Calculated properties

Formula & Space group & Case & Functional & Electronic density of states near the Fermi level (within about 0.4 eV) [states/eV per atom] \\
\hline
ordered Zr₀.₇₅Ti₀.₂₅Se & Fdd2, #43 & - & r2SCAN & 0.468 \\
ordered WSe₁.₂Te₀.₈ & P-3m1, #164 & at the lattice parameters of Pt₅Se₆Te₄ & rev-vdW-DF2 & 0.968 \\